crystal & system & functional & remark & result \\
\hline
sphalerite zinc(II) selenide & Mo-on-Zn substitution & r2SCAN & the spin is unsure; this charge state isn't settled & local moment on the Mo atom (charge +2, in its PAW sphere) 1.70 μB; local moment on the Mo atom (charge +1, in its PAW sphere) 2.41 μB \\
sinoite (disilicon dinitride oxide) & Mo-on-Si substitution & r2SCAN & the spin is unsure & local moment on the Mo atom (charge -4, in its PAW sphere) 1.56 μB \\